First-principles data

LaRh3Cu2 intermetallic [P6/mmm, hexagonal] by r2SCAN+rVV10 (remark: the magnetic order is undecided) → net moment 0.0 μB/atom
titanium molybdenum carbide Ti2MoC3 [Pnma, orthorhombic] by DFT (r2SCAN) → net moment 0.0 μB/atom
cesium tin sulfide CsSnS3 [P-1, triclinic] by DFT (r2SCAN) → net moment 0.0 μB/atom
SmFe2B6 [Immm] by DFT (r2SCAN) (remark: 4f moments left out) → net moment 0.0 μB/atom
Ni3Cu4Zn intermetallic [C2/m, monoclinic] by DFT (r2SCAN) (remark: the magnetic order is undecided) → net moment 0.0 μB/atom
W5Mo3 [P4/mmm] by DFT (r2SCAN) → net moment 0.0 μB/atom
TaFePd6 intermetallic [P4/mmm, tetragonal] by DFT (r2SCAN) → net moment 0.5 μB/atom
Hg3GeO4 [P1] by DFT (r2SCAN) → net moment 0.0 μB/atom
Sb4O4Se3 [Amm2, orthorhombic] by DFT (r2SCAN) → net moment 0.0 μB/atom
PdSeO4 [C2/c, monoclinic] by DFT (r2SCAN) → net moment 0.0 μB/atom
InGa15N16 [Im-3m] by r2SCANh → net moment 0.0 μB/atom
CdZn11W12O48 [C2] by r2SCANh → net moment 0.0 μB/atom
zirconium titanium carbide ZrTiC [F-43m, cubic] by DFT (r2SCAN) → net moment 0.0 μB/atom
MnFe4 intermetallic [Fmmm, orthorhombic] by DFT (r2SCAN) → net moment 0.0 μB/atom
GdNiAl2 intermetallic [Cmcm, orthorhombic] by DFT (r2SCAN) → net moment 1.8 μB/atom
cesium cadmium phosphide CsCdP [P4/nmm, tetragonal] by DFT (r2SCAN) → net moment 0.0 μB/atom